DFT results

Within optB88-vdW//r2SCAN+rVV10, H2O adsorbed on a full inhibitor layer of ethanol (bound by EtOH + OH* → C2H5O* + H2O; 4.7 per nm²) on amorphous Ta2O5 with 4.7 OH per nm² (1.27 nm² cell) (remark: r2SCAN+rVV10 missed its lab check on layers' densities and losses; one patch of a glass that a learned potential made; the slab has a lower form) is found to have an E_ads of the molecule (negative = bound) of -0.67 eV.
Within r2SCAN+rVV10, tricarbonyl(trimethylenemethane)ruthenium adsorbed on a full inhibitor layer of p-toluidine (bound by toluidine → C7H8N* + ½ H2; 4.0 per nm²) on bare Cu(111) (1.48 nm² cell) (remark: not checked against measurements) is found to have an E_ads of the molecule (negative = bound) of -0.43 eV.
MoO2Cl2 adsorbed on a full inhibitor layer of butanethiol (bound by BuSH → C4H9S* + ½ H2; 7.0 per nm²), less one molecule per cell, on clean rhodium (111) surface (surface cell area 0.99 nm²) was studied in optB88-vdW//r2SCAN+rVV10 (remark: not checked against measurements; its electronic state is in doubt; r2SCAN+rVV10's magnetism here may be an artefact; the reference layer relaxed to a lower form), where its E_ads of the molecule (negative = bound) equals -0.81 eV.
Within HSE06-D3(BJ)//r2SCAN+rVV10, H2 adsorbed on hydroxylated monoclinic ZrO2(-111), with 4.5 bridging OH per nm², carrying the product of O-H* + Mo(NtBu)2(NMe2)2 → O-Mo(NtBu)2(NMe2)* + HNMe2 (1.33 nm² cell) (remark: not checked against measurements) is found to have an E_ads of the molecule (negative = bound) of -0.12 eV.
Within optB88-vdW//r2SCAN+rVV10, MoCl5 adsorbed on a full inhibitor layer of FC6H4NH2 (bound by FC6H4NH2 → C6H5NF* + ½ H2; 2.7 per nm²) on bare W(110) (1.48 nm² cell) (remark: not checked against measurements; it binds more strongly between the inhibitors; the adsorbed precursor is ionized, so this holds only at about one per cell) is found to have an E_ads of the molecule (negative = bound) of -1.66 eV.
Within rev-vdW-DF2//r2SCAN+rVV10, bis(cyclopentadienyl)ruthenium adsorbed on hydroxyl-covered (-111) face of monoclinic-phase HfO2 with 2.3 singly coordinated and 2.3 bridging OH species per nm² (surface cell area 1.31 nm²) (remark: not checked against measurements; the reference surface relaxed to a lower form) is found to have an E_ads of the molecule (negative = bound) of -0.65 eV.
Within r2SCAN+rVV10, tricarbonyl(trimethylenemethane)ruthenium adsorbed on a full inhibitor layer of butanethiol (bound by BuSH → C4H9S* + H*; 4.4 per nm²), less one molecule per cell, on bare NiSi(010), in the setting Pnma, whose b is the shortest axis (1.13 nm² cell) (remark: not checked against measurements; a better pose may have been missed; includes a rearrangement of the surface; the reference layer relaxed to a lower form; the slab has a lower form) is found to have an E_ads of the molecule (negative = bound) of -0.32 eV.
Within optB88-vdW//r2SCAN+rVV10, GeCl4 adsorbed on Cl-covered Si0.5Ge0.5(100)-(2×1) in which both atoms of every dimer carry one Cl each (surface cell area 1.22 nm²) (remark: not checked against measurements; one random arrangement of the alloy) is found to have an E_ads of the molecule (negative = bound) of -0.41 eV.